Simulation summary

Crystal; Space group; Case; Theory; Remark; Result
Ba₅Ta₄O₁₅; P3̄m1; substitutional Cd impurity at the Ta site (3-fold site), substitution level 1/4; r2SCAN+rVV10; -; "net magnetic moment of the simulation cell (spin only) 3 μ_B; largest local magnetic moment (spin contribution) 0.947 μ_B"
SnSi7C8; C2; neutral Si vacancy (site 4 of 4), 48-atom cell, from the pure elements; DFT-HSE06; doubtful: it includes the strain energy of another functional's geometry; defect formation energy 8.53 eV
ordered CaS₀.₈Se₀.₂; C2/m; (010)-oriented surface, 6.0 Å slab; DFT-r2SCAN; -; surface energy 1.08 J/m^2
BaRh₄Sn₆; I4̄2m; (001)-oriented surface, 14.4 Å slab; DFT-HSE06; -; calculated Eg 0.00 eV
BeZnS₂; Pna2₁; (100)-oriented surface, 9.3 Å slab; DFT-PBEsol; -; calculated minimum direct energy gap 3.205 eV
Ni2Pd2CuAg; P-1; -; DFT-r2SCAN; -; "N(E) within ~0.4 eV of EF 0.961 states/eV per atom; spin polarisation of the electronic states near the Fermi level -66.44 %; largest local magnetic moment (spin contribution) 0.769 μ_B"
TiTaWAl; -; (110) film, about 12 Å thick, with Cu for the outermost Al; WC; -; N(E) within ~0.2 eV of EF 0.743 states/eV per atom
H₄CrO₂Cl₂; C2/m; substitutional S impurity at the O site, substitution level 1/6; PBEsol+DMFT; not the ground state; "largest local d moment surviving at long times in the paramagnet 3.929 μ_B; highest instantaneous on-site magnetic moment of the d electrons 3.987 μ_B"